Simulation summary

| Formula | Symmetry | Method | Result |
|---|---|---|---|
| LaTlGeS4 | #11 | r²SCAN+rVV10 | electrons per atom (filled shells, Ge 4s) 1.2; band centre from the valence band top (filled shells, Ge 4s) -9.80 eV; electrons per atom (filled shells, Ge 4p) 2.2; electrons per atom (filled shells, S 3p) 4.6; band centre from the valence band top (filled shells, S 3p) -1.87 eV |
| C6H6ClNO2 | P21/m | r²SCAN+rVV10 | electrons per atom (filled shells, N 2p) 3.2; band centre from the valence band top (filled shells, N 2p) -6.41 eV; electrons per atom (filled shells, Cl 3p) 5.7; band centre from the valence band top (filled shells, Cl 3p) -0.42 eV |
| Ni4MgNdH4 | #31 | DFT (r2SCAN) | electrons per atom (filled shells, Nd 5d) 2.6; band centre from the Fermi level (filled shells, Nd 5d) -3.51 eV; electrons per atom (filled shells, Ni 3d) 8.9; band centre from the Fermi level (filled shells, Ni 3d) -2.03 eV; electrons per atom (filled shells, H 1s) 1.3; band centre from the Fermi level (filled shells, H 1s) -6.58 eV |
| Y8Ge3PSe4 | #166 | DFT (r2SCAN) | electrons per atom (filled shells, Y 4d) 2.0; electrons per atom (filled shells, Ge 4s) 1.3; band centre from the Fermi level (filled shells, Ge 4s) -8.20 eV; electrons per atom (filled shells, Ge 4p) 3.3; band centre from the Fermi level (filled shells, Ge 4p) -1.71 eV; electrons per atom (filled shells, P 3p) 4.0 |